First-principles data

cerium-doped Zn2SnO4 (P4122) with Ce substituting on 3.12% of Zn sites (7.7×10²⁰ cm⁻³), periodic array of neutral dopants, site beside 4 O, at the undoped r2SCAN lattice, no spin-orbit coupling by TASK on r2SCAN geometries (remark: not checked against measurements; the relaxation didn't fully converge) -> mean energy of the second-lowest minority-spin Ce f level in the conduction band (above the valence band edge) 5.96 eV, bottom of the second-lowest minority-spin Ce f level in the conduction band (above the valence band edge) 5.92 eV, top of the second-lowest minority-spin Ce f level in the conduction band (above the valence band edge) 6.07 eV, filling of the second-lowest minority-spin Ce f level in the conduction band 0.0 %, share on Ce of the second-lowest minority-spin Ce f level in the conduction band 69 %